[MACE-MPA-0 (machine-learned potential)] LaPtNi3Pd (Imma) (remark: doubtful: the cell and its end members may not have kept one structure): excess enthalpy over a mechanical mixture of Cmmm LaPtPd₄ and Cmmm LaPtNi₄ = 19.29 meV/atom